Simulation summary

Within DFT-PBEsol, the step running along the [0001] direction on the (10-10) facet of cobalt in #194 (vicinal surface: (2-1-10), unreconstructed, step height: one layer, terrace width: 3.7 Å, terrace termination: short d$_{12}$, edge termination: 2nd lowest PBEsol energy, min. CN: 5 (Co)) is found to have a reduction in step energy per period due to relaxation of 138 meV, an excess broken bonds over the flat terrace per repeat unit of the step edge (bond length ≤ 2.92 Å) of 5, a periodicity L along the step direction of 3.96 Å and a height of the surface step of 2.13 Å.